Simulation summary

## cubic strontium nickel tungstate (Fm-3m)
GGA-PBEsol results
magnetic moment: 0.2 μ_B/atom

## Ga4Al3N4As3 (Cm), on the lattice of Ga4Al3N4P3
GGA-PBEsol results
calculated E_gap: 0.0 eV